Within MACE-MPA-0 (machine-learned potential), In2GaAl2B3P8 in P222 is found to have a bulk modulus B of 84 GPa.

A Hg atom occupying an In lattice site (Hg_In) in intermetallic La4RhIn in C2/c (on 1 of 4 sublattice sites) was studied in r²SCAN, where its substitution energy equals 0.17 eV.